Computed values

LaPtAu$_{2}$ [I4/mmm] | mBEEF | average DOS within approximately ±0.2 eV of the Fermi level 0.394 states/eV per atom | Fermi velocity averaged over the Fermi surface 5.387 10⁵ m/s
ZrNbV$_{2}$N$_{4}$ [Pmm2] | hybrid DFT (HSE06) | average DOS within approximately ±0.2 eV of the Fermi level 0.354 states/eV per atom
InGa$_{2}$AsSb$_{2}$ [P3m1], -3.6% isotropic strain within the (0001) plane | v2-sregTM | average DOS within approximately ±0.2 eV of the Fermi level 0.085 states/eV per atom
PdCuZnAl [F$\bar{4}$3m] | hybrid DFT (HSE06) | average DOS within approximately ±0.2 eV of the Fermi level 0.229 states/eV per atom | Fermi velocity averaged over the Fermi surface 14.00 10⁵ m/s | G$_{VRH}$ 42.66 GPa | E$_{Hill}$ 115.9 GPa | elastic tensor component C$_{11}$ 155.4 GPa | elastic tensor component C$_{12}$ 126.3 GPa